First-principles data

CdGe2Br6 (space group P-3m1) | GLLB-SC | electron effective mass: 0.42 m_0
tetragonal lead titanium oxide, +3% biaxial strain in the (001) plane | SCAN | strain energy Es: 18.46 meV per atom | average in-plane stress (tensile positive): 7.587 GPa
8H-SiC (space group P63mc) | r2SCAN+SOC (remark: doubtful: it includes the strain energy of another functional's geometry) | formation energy per atom: -0.36 eV per atom [expt.: SiC (3C, F-43m): formation enthalpy = -62.7 kJ/mol (298 K)]
Al4PtAu (space group Cccm) | PET-OMat-S (machine-learned potential) | bulk modulus B: 116 GPa
Na4AsBr (space group I4/mmm), -1% biaxial strain in the (001) plane | DFT (PBE) | strain perpendicular to the (001) plane: 0.199 %
ordered KTa0.5Nb0.5O3 (space group Fm-3m) | DFT (PBEsol) | ρ: 5.864 g/cc | average nearest-neighbour interatomic distance: 2.158 Å | lattice constant a: 7.976 Å | mean distance between the potassium site and the 3 closest atoms: 2.820 Å
ordered PdGe0.5Si0.5 (space group P4/mmm), at 8 GPa | BLYP | cell volume per atom: 15.6 Å^3/atom
Zr2NbScF6 (space group Amm2), at 6 GPa | rVV10 | cell volume per atom: 13.5 Å^3/atom